Computed values

formula, symmetry, theory, DOS near EF (about ±0.4 eV) [states/eV per atom], Hill-averaged shear modulus GH [GPa], E_VRH [GPa], enthalpy of mixing ΔH_mix from the Fm-3m end members HfC and VC [meV/atom], Hill-averaged Poisson ratio, polycrystalline longitudinal elastic wave velocity vl [km/s]
cubic Hf3VC4, Pm-3m, DFT (PBEsol), 0.343, 190.8, 460.1, 128.9, 0.206, 6.689